DFT results

Task: estimate the HISS result for oxygen vacancy with 2 incorporated fluorine atoms near the interface of amorphous HfO2 on amorphous InGaZnO4 (2.0 Å deep in a-InGaZnO4, measured from interface 2) (remark: one site in one model; a nearby site is lower; a lower state of another sort isn't counted; a lower structure may be missing; not checked against measurements).
Answer: binding energy against dissociation into 2 free F atoms (positive = bound), at E_F = E_C of amorphous InGaZnO4 9.22 eV

Task: estimate the HSE06+D3(BJ) result for a Se vacancy with added 2 F near the interface of amorphous Al2O3 on monolayer WSe2 (within 1L WSe2, 1.6 Å away from interface no. 1) (remark: one site in one model; the passivant doesn't stay bonded at the defect; not checked against measurements).
Answer: binding energy (positive if bound) relative to 2 free F atoms (Fermi level at the CBM of monolayer WSe2) 9.85 eV